Simulation summary

B2 Fe3 Ni1 (Fmm2, orthorhombic) was studied in PET-OMat-S (machine-learned potential) (remark: without LO-TO splitting), where its highest Γ-point phonon frequency equals 523 1/cm. N1 Ti1 W1 (P3m1, trigonal) was studied in DFT-PBEsol (remark: without LO-TO splitting), where its highest Γ-point phonon frequency equals 612 1/cm.